Simulation summary

Q: What does vdW-DF-cx give for Sr2NdN2Cl in P-3m1?
A: The volumetric mass density is 5.23 g/cc and the signed distance to the hull of all other phases (positive above) is 26 meV atom⁻¹.

Task: estimate the r2SCAN result for Na₂Cd₃SnO₆ in No. 12.
Answer: volumetric mass density 6.63 g/cc, signed distance to the hull of all other phases (positive above) 30 meV atom⁻¹ and cohesive energy (E_coh) 3.68 eV per atom

Q: What does r2SCAN give for Y₆MoSb₂ in No. 189?
A: The volumetric mass density is 5.72 g/cc, the signed distance to the hull of all other phases (positive above) is 32 meV atom⁻¹, the cohesive energy (E_coh) is 4.55 eV per atom and the DOS(E_F) is 0.50 per eV per atom.

Task: estimate the r2SCAN result for Ni₆Cd₃Sn₂ in No. 12.
Answer: volumetric mass density 8.92 g/cc, signed distance to the hull of all other phases (positive above) 61 meV atom⁻¹, cohesive energy (E_coh) 3.47 eV per atom and DOS(E_F) 0.46 per eV per atom

Task: estimate the r2SCAN result for LiBiO₃ in No. 52.
Answer: volumetric mass density 7.18 g/cc, signed distance to the hull of all other phases (positive above) 12 meV atom⁻¹ and cohesive energy (E_coh) 3.81 eV per atom

Task: estimate the r2SCAN result for Ta₂WC₃ in No. 194.
Answer: volumetric mass density 14.89 g/cc, signed distance to the hull of all other phases (positive above) 106 meV atom⁻¹, cohesive energy (E_coh) 8.20 eV per atom and DOS(E_F) 0.24 per eV per atom

Task: estimate the r2SCAN result for TiNbMoN3 in R3c.
Answer: volumetric mass density 7.59 g/cc, signed distance to the hull of all other phases (positive above) 149 meV atom⁻¹, cohesive energy (E_coh) 6.32 eV per atom and DOS(E_F) 0.27 per eV per atom

Q: What does r2SCAN+U give for MnWO₄ in No. 12?
A: The volumetric mass density is 5.76 g/cc and the signed distance to the hull of all other phases (positive above) is 67 meV atom⁻¹.
In the lab, MnWO4 (P2/c) shows a density of 7.2 g/cm³.

Task: estimate the r2SCAN+rVV10 result for NiIrGe₂ in No. 26.
Answer: volumetric mass density 11.48 g/cc, signed distance to the hull of all other phases (positive above) 25 meV atom⁻¹, cohesive energy (E_coh) 5.48 eV per atom and DOS(E_F) 0.29 per eV per atom

Task: estimate the r2SCAN result for ScGe₃ in No. 63.
Answer: volumetric mass density 5.91 g/cc, signed distance to the hull of all other phases (positive above) 63 meV atom⁻¹, cohesive energy (E_coh) 4.30 eV per atom and DOS(E_F) 0.31 per eV per atom

Task: estimate the r2SCAN result for corundum-type In₂O₃.
Answer: volumetric mass density 7.23 g/cc, signed distance to the hull of all other phases (positive above) 21 meV atom⁻¹ and cohesive energy (E_coh) 4.49 eV per atom
When it is measured, the density is 7.3115 g/cm³ (α, corundum). When In2O3 (Ia-3) is measured, the cohesive energy is 4.46 eV per atom (heats of formation).

Q: What does r2SCAN+rVV10 give for CdZnSn₂N₄ in No. 31?
A: The volumetric mass density is 6.82 g/cc, the signed distance to the hull of all other phases (positive above) is 51 meV atom⁻¹ and the cohesive energy (E_coh) is 3.68 eV per atom.

Q: What does r2SCAN+rVV10 give for SnCl₄ in No. 14?
A: The volumetric mass density is 2.90 g/cc, the signed distance to the hull of all other phases (positive above) is -355 meV atom⁻¹ and the cohesive energy (E_coh) is 2.93 eV per atom.

Task: estimate the r2SCAN result for LiAgCu₂I₄ in No. 121.
Answer: volumetric mass density 5.10 g/cc, signed distance to the hull of all other phases (positive above) 24 meV atom⁻¹ and cohesive energy (E_coh) 2.67 eV per atom

Q: What does r2SCAN give for AgMnO₄ in No. 88?
A: The volumetric mass density is 5.13 g/cc, the signed distance to the hull of all other phases (positive above) is 106 meV atom⁻¹ and the cohesive energy (E_coh) is 3.85 eV per atom.
In the lab, AgMnO4 (monoclinic, P21/c) shows a density of 4.49 g/cm³.

Q: What does r2SCAN give for YZnGaGe in No. 164?
A: The volumetric mass density is 6.04 g/cc, the signed distance to the hull of all other phases (positive above) is 46 meV atom⁻¹, the cohesive energy (E_coh) is 3.64 eV per atom and the DOS(E_F) is 0.30 per eV per atom.

Q: What does r2SCAN give for Ag2MgGeO4 in I-4?
A: The volumetric mass density is 5.69 g/cc, the signed distance to the hull of all other phases (positive above) is 44 meV atom⁻¹ and the cohesive energy (E_coh) is 4.30 eV per atom.

Task: estimate the r2SCAN result for NiSi in No. 63.
Answer: volumetric mass density 5.80 g/cc, cohesive energy (E_coh) 4.91 eV per atom and DOS(E_F) 0.283 per eV per atom
In experiments on NiSi (Pnma), the density is 5.92 g/cm³.

Task: estimate the r2SCAN+rVV10 result for Sr₂BeSb₂ in No. 62.
Answer: volumetric mass density 4.67 g/cc, signed distance to the hull of all other phases (positive above) 14 meV atom⁻¹ and cohesive energy (E_coh) 3.58 eV per atom

Q: What does r2SCAN give for Bi₄Ti₃O₁₂ in No. 148?
A: The volumetric mass density is 8.48 g/cc and the cohesive energy (E_coh) is 5.24 eV per atom.
Measurements on Bi4Ti3O12 (phase not stated) find a density of 7.85 g/cm³ (298 K, orthorhombic crystals).

Q: What does r2SCAN give for Ti₃VIr₂O in No. 227?
A: The volumetric mass density is 10.41 g/cc, the signed distance to the hull of all other phases (positive above) is 34 meV atom⁻¹, the cohesive energy (E_coh) is 6.48 eV per atom and the DOS(E_F) is 0.53 per eV per atom.

Task: estimate the r2SCAN+U result for Mn₆In₂O₉ in No. 162.
Answer: volumetric mass density 5.80 g/cc and signed distance to the hull of all other phases (positive above) 53 meV atom⁻¹

Task: estimate the r2SCAN+rVV10 result for ZrW₂O₈ in No. 2.
Answer: volumetric mass density 6.99 g/cc, signed distance to the hull of all other phases (positive above) 96 meV atom⁻¹ and cohesive energy (E_coh) 6.78 eV per atom
Experimentally, ZrW2O8 (P213) has a density of 5.08 g/cm³.

Q: What does r2SCAN give for Sc₃Sb₅O₁₂ in No. 217?
A: The volumetric mass density is 5.48 g/cc, the signed distance to the hull of all other phases (positive above) is 10 meV atom⁻¹ and the cohesive energy (E_coh) is 5.26 eV per atom.

Task: estimate the r2SCANh result for Ti₄Sn₁₁MoO₃₂ in No. 69.
Answer: volumetric mass density 6.32 g/cc

Task: estimate the r2SCAN+rVV10 result for KIn₃CrMo₁₁S₁₂ in No. 1.
Answer: volumetric mass density 5.56 g/cc, signed distance to the hull of all other phases (positive above) 65 meV atom⁻¹ and cohesive energy (E_coh) 4.80 eV per atom

Q: What does r2SCAN+rVV10 give for BaSnTe2 in R-3m?
A: The volumetric mass density is 5.64 g/cc, the signed distance to the hull of all other phases (positive above) is 73 meV atom⁻¹ and the cohesive energy (E_coh) is 3.80 eV per atom.

Task: estimate the r2SCAN+U result for Mg₁₁Mn₆Fe₆O₃₂ in No. 155.
Answer: volumetric mass density 4.12 g/cc and signed distance to the hull of all other phases (positive above) 41 meV atom⁻¹

Task: estimate the r2SCAN+rVV10 result for CuNi₂GeTe₈ in No. 164.
Answer: volumetric mass density 7.42 g/cc, signed distance to the hull of all other phases (positive above) 53 meV atom⁻¹, cohesive energy (E_coh) 3.27 eV per atom and DOS(E_F) 0.52 per eV per atom

Task: estimate the r2SCAN result for In₂Ti₅N₃ in No. 166.
Answer: volumetric mass density 6.37 g/cc, signed distance to the hull of all other phases (positive above) 12 meV atom⁻¹, cohesive energy (E_coh) 5.60 eV per atom and DOS(E_F) 0.59 per eV per atom

Q: What does r2SCAN give for Ca₂ScRhO₆ in No. 14?
A: The volumetric mass density is 4.57 g/cc, the signed distance to the hull of all other phases (positive above) is 9 meV atom⁻¹, the cohesive energy (E_coh) is 5.65 eV per atom and the DOS(E_F) is 0.35 per eV per atom.

Task: estimate the r2SCAN result for ScNiB₂ in No. 63.
Answer: volumetric mass density 5.15 g/cc, signed distance to the hull of all other phases (positive above) 24 meV atom⁻¹, cohesive energy (E_coh) 5.97 eV per atom and DOS(E_F) 0.39 per eV per atom